Calculated properties

surface of dried amorphous SiO2, with exposed Si atoms under strain and 1.4 free OH per square nanometre, O atom (bonded to C, and to Si of the surface) of intact adsorbed CF3COOH, θ = 0.69 nm⁻² | r²SCAN+rVV10 (remark: one small patch, and a learned potential made the glass; the surface is metastable, as it has a lower form; at best metastable, as a reacted form is lower) | length of the O–C bond 1.24 Å | O–Si bond length to the surface 1.88 Å | z − z(top heavy atom of the adsorbate-free surface) 0.1 Å
clean Mo(110), O atom (bonded to C, and to 2 Mo of the surface) of intact adsorbed RuCpEt(CO)2, θ = 0.89 nm⁻² | r²SCAN+rVV10 | length of the O–C bond 1.34 Å | shortest O–Mo bond length to the surface 2.19 Å | O-Mo bond length to surface (max) 2.25 Å | z − z(top heavy atom of the adsorbate-free surface) 1.8 Å
clean Ru(0001), O atom (bonded to C, and to Ru of the surface) of intact adsorbed CF3COOH, θ = 0.99 nm⁻² | r²SCAN+rVV10 | length of the O–C bond 1.35 Å | O–Ru bond length to the surface 2.06 Å | z − z(top heavy atom of the adsorbate-free surface) 1.9 Å